{"compound": "F-43m InP(110) on C2/c Ba2ZnO3(010)", "method": "r2SCAN+rVV10 with HSE06 band edges", "valence band offset of InP with respect to Ba₂ZnO₃ [eV]": 0.197, "conduction band offset of InP with respect to Ba₂ZnO₃ [eV]": -2.89}
{"compound": "Ag₂ZnSnS₄(001)/SiS₂(010) stack", "method": "r2SCAN+rVV10 with HSE06 band edges", "valence band offset of Ag₂ZnSnS₄ with respect to SiS₂ [eV]": 1.86, "conduction band offset of Ag₂ZnSnS₄ with respect to SiS₂ [eV]": -0.695}
{"compound": "NaCl(100)/Sr₃As₄(110) stack", "method": "r2SCAN+rVV10 with HSE06 band edges", "valence band offset of NaCl with respect to Sr₃As₄ [eV]": -4.03, "conduction band offset of NaCl with respect to Sr₃As₄ [eV]": 1.53}
{"compound": "RbMnF₃(100)/BaSnO₃(100) stack", "method": "r2SCAN+rVV10 with HSE06 band edges", "valence band offset of RbMnF₃ with respect to BaSnO₃ [eV]": 0.220, "conduction band offset of RbMnF₃ with respect to BaSnO₃ [eV]": 3.12}
{"compound": "P4/nmm WO3(001) on Fm-3m K2O(111)", "method": "r2SCAN+rVV10 with HSE06 band edges", "valence band offset of WO₃ with respect to K₂O [eV]": -1.97, "conduction band offset of WO₃ with respect to K₂O [eV]": -3.52}
{"compound": "rhombohedral Ga₂O₃(011̄2)/MgSiN₂(010) stack", "method": "r2SCAN+rVV10 with HSE06 band edges", "valence band offset of Ga₂O₃ with respect to MgSiN₂ [eV]": -0.889, "conduction band offset of Ga₂O₃ with respect to MgSiN₂ [eV]": -1.84}
{"compound": "Cu₂HgSiTe₄(001)/InP(100) stack, coincidence cell 2", "method": "r2SCAN+rVV10 with HSE06 band edges", "valence band offset of Cu₂HgSiTe₄ with respect to InP [eV]": -0.164, "conduction band offset of Cu₂HgSiTe₄ with respect to InP [eV]": -0.853}
{"compound": "Bi₂TeO₅(100)/Ge(100) stack", "method": "r2SCAN+rVV10 with HSE06 band edges", "valence band offset of Bi₂TeO₅ with respect to Ge [eV]": -3.26, "conduction band offset of Bi₂TeO₅ with respect to Ge [eV]": -0.841}
{"compound": "I-42d AgAlS2(101) on Fm-3m PbSe(110)", "method": "r2SCAN+rVV10 with HSE06 band edges", "valence band offset of AgAlS₂ with respect to PbSe [eV]": -1.01, "conduction band offset of AgAlS₂ with respect to PbSe [eV]": 1.87}
{"compound": "SiC(110) (F4̄3m)/CuGaSe₂(110) stack", "method": "r2SCAN+rVV10 with HSE06 band edges", "valence band offset of SiC with respect to CuGaSe₂ [eV]": -1.15, "conduction band offset of SiC with respect to CuGaSe₂ [eV]": -0.287}
{"compound": "F-43m CdS(110) on I-43d Bi4Ge3O12(110)", "method": "r2SCAN+rVV10 with HSE06 band edges", "valence band offset of CdS with respect to Bi₄Ge₃O₁₂ [eV]": 1.05, "conduction band offset of CdS with respect to Bi₄Ge₃O₁₂ [eV]": -1.42}
{"compound": "WS₂(0001)/Si(110) stack, coincidence cell 2", "method": "r2SCAN+rVV10 with HSE06 band edges", "valence band offset of WS₂ with respect to Si [eV]": -0.0492, "conduction band offset of WS₂ with respect to Si [eV]": 0.339}
{"compound": "PtS(101)/rhombohedral Al₂O₃(011̄2) stack", "method": "r2SCAN+rVV10 with HSE06 band edges", "valence band offset of PtS with respect to Al₂O₃ [eV]": 2.57, "conduction band offset of PtS with respect to Al₂O₃ [eV]": -4.06}
{"compound": "Pnma GeSe(001) on R-3m Sb2Te3(0001)", "method": "r2SCAN+rVV10 with HSE06 band edges", "valence band offset of GeSe with respect to Sb₂Te₃ [eV]": 0.00725, "conduction band offset of GeSe with respect to Sb₂Te₃ [eV]": 1.13}
{"compound": "Ca₂ZnN₂(001)/Ge(100) stack", "method": "r2SCAN+rVV10 with HSE06 band edges", "valence band offset of Ca₂ZnN₂ with respect to Ge [eV]": -0.546, "conduction band offset of Ca₂ZnN₂ with respect to Ge [eV]": 0.382}
{"compound": "LiI(100)/Cu₂CdGeSe₄(001) stack", "method": "r2SCAN+rVV10 with HSE06 band edges", "valence band offset of LiI with respect to Cu₂CdGeSe₄ [eV]": -1.13, "conduction band offset of LiI with respect to Cu₂CdGeSe₄ [eV]": 3.01}
{"compound": "KErS₂(0001)/ZnSe(111)A stack, coincidence cell 2", "method": "r2SCAN+rVV10 with HSE06 band edges", "remark": "4f levels left out", "valence band offset of KErS₂ with respect to ZnSe [eV]": 1.49, "conduction band offset of KErS₂ with respect to ZnSe [eV]": 2.35}
{"compound": "BaPdS₂(010)/TiO₂(101) (P4₂/mnm) stack", "method": "r2SCAN+rVV10 with HSE06 band edges", "valence band offset of BaPdS₂ with respect to TiO₂ [eV]": 2.00, "conduction band offset of BaPdS₂ with respect to TiO₂ [eV]": -0.175}
{"compound": "HfSe₂(0001)/GeSb₂Te₄(0001) stack", "method": "r2SCAN+rVV10 with HSE06 band edges", "valence band offset of HfSe₂ with respect to GeSb₂Te₄ [eV]": -0.752, "conduction band offset of HfSe₂ with respect to GeSb₂Te₄ [eV]": 0.0198}
{"compound": "Si₃Ge(112) [diamond structure (110)]/cubic La₂O₃(110) stack", "method": "r2SCAN+rVV10 with HSE06 band edges", "valence band offset of Si₃Ge with respect to La₂O₃ [eV]": 3.14, "conduction band offset of Si₃Ge with respect to La₂O₃ [eV]": -0.943}
{"compound": "c-BN(110)/tetragonal HfO₂(100) stack", "method": "r2SCAN+rVV10 with HSE06 band edges", "valence band offset of BN with respect to HfO₂ [eV]": 1.76, "conduction band offset of BN with respect to HfO₂ [eV]": 1.25}
{"compound": "tetragonal BaTiO₃(110)/GaAs(110) stack", "method": "r2SCAN+rVV10 with HSE06 band edges", "valence band offset of BaTiO₃ with respect to GaAs [eV]": -3.26, "conduction band offset of BaTiO₃ with respect to GaAs [eV]": -1.28}
{"compound": "BaSi₂O₅(100)/Cu₂CdSiSe₄(010) stack", "method": "r2SCAN+rVV10 with HSE06 band edges", "valence band offset of BaSi₂O₅ with respect to Cu₂CdSiSe₄ [eV]": -0.690, "conduction band offset of BaSi₂O₅ with respect to Cu₂CdSiSe₄ [eV]": 4.42}
{"compound": "BaAgP(101̄0)/DyNiSb(100) stack", "method": "r2SCAN+rVV10 with HSE06 band edges", "remark": "4f levels left out", "valence band offset of BaAgP with respect to DyNiSb [eV]": 0.0395, "conduction band offset of BaAgP with respect to DyNiSb [eV]": 0.343}